DFT results

AlSc (Pm-3m), solute Ir atoms, element-rich limits at μ_i = μ_i(pure element) or where a vacancy formation energy reaches zero, other compounds neglected | RPBE on r²SCAN geometries (remark: the same calculation in r2SCAN missed its lab check; may not be converged with the cell's size; this route is in doubt) | equilibrium activation energy of diffusion by Sc vacancies, from its most stable site (Sc-rich) 3.82 eV | equilibrium activation energy of diffusion by Sc vacancies, from its most stable site (Al-rich) 1.23 eV